1. monoclinic PdPtCo$_2$O$_4$ in P2/m, +0.75% equibiaxial strain in (010): GGA-PBE maximum distance from Pd to its first-shell neighbors 2.034 Å, out-of-plane strain ε$_⊥$ for the (010) orientation -0.597 %